Simulation summary

At the DFT-r2SCAN level, V$_2$Se(001) (No. 12) (terminated by VSe over Se) shows a sphere-integrated magnetic moment of the topmost vanadium atoms of 1.64 μ_B.
According to DFT-r2SCAN, full-Heusler Co$_2$ZrSn(111) (terminated by Co over Sn) has an electron work function of 3.5 eV.